First-principles data

* As1 Be2 P1 Sr1 (space group I4mm, no. 107), (100) face, 5.6 Å thick layer: r2SCAN ⟨d_NN⟩ 2.348 angstrom, closest atom–atom distance 2.079 angstrom
* Ag1 Mg2 Ni1 (space group Fm-3m, no. 225), (110) face, 8.9 Å thick layer: r2SCAN ⟨d_NN⟩ 2.682 angstrom, distance between the top and bottom atomic planes of the slab 7.024 angstrom, closest atom–atom distance 2.586 angstrom
* Ag1 Mg2 Sr1, (001) film, about 13 Å thick, with lithium in place of the outermost magnesium: PBEsol ⟨d_NN⟩ 2.916 angstrom, vertical distance between the top and bottom atoms 11.49 angstrom, minimum distance d_min from a substitution site to any atom in the rest of the slab 2.794 angstrom
* Zr4NiGa (space group I422), (100) surface, 10.0 Å film: r2SCAN ⟨d_NN⟩ 2.687 angstrom, distance between the top and bottom atomic planes of the slab 8.385 angstrom, closest atom–atom distance 2.572 angstrom